At the LDA level, Cu3InRh2O6 (space group C2/m) shows an atomic volume of 11.8 A^3/atom.
According to PBEsol, Al7P3Bi2Sb2 (space group R3m) has a second-order elastic constant C44 of 25.95 GPa, a Poisson's ratio (Voigt–Reuss–Hill average) of 0.285, a longitudinal wave speed cL in a polycrystal of 4.716 km/s, a vt (polycrystal) of 2.585 km/s and a Debye temperature derived from elastic moduli of 290.2 K.
At the MACE-MPA-0 (machine-learned potential) level, HfPtGa (space group P63/mmc) (remark: without LO-TO splitting) shows an ω_max(Γ) of 224 cm^-1.
According to PBEsol+SOC, CrAg3Te4 (space group P-43m) has an electronic DOS in a window of about ±0.2 eV centered on the Fermi energy of 0.494 states/eV per atom, a maximum spin magnetic moment on a single atom of 2.120 Bohr magnetons and a maximum on-site orbital magnetic moment (absolute value) of 0.005 Bohr magnetons.
At the HSE06 level, Lu6P3TeSe2 (space group C2/m) shows a lowest ω_opt(Γ) (< 0 if imaginary) of 74.77 cm^-1.
At the WC level, Zn2LaSi2 (space group P4/mmm) shows an atomic volume of 18.4 A^3/atom.
At the r2SCAN level, Rb2KAu3Bi2 (space group R-3m) shows a second-order elastic constant C13 of 12.35 GPa, a second-order elastic constant C33 of 41.65 GPa, a second-order elastic constant C44 of 7.77 GPa, a Poisson's ratio (Voigt–Reuss–Hill average) of 0.335, a longitudinal wave speed cL in a polycrystal of 1.915 km/s and a vt (polycrystal) of 0.955 km/s.
According to PBEsol, GeCu2O4 (space group C2/c) (uniaxial [100] strain of +1.2%) has a total magnetic moment per atom of 0.00 μ_B/atom.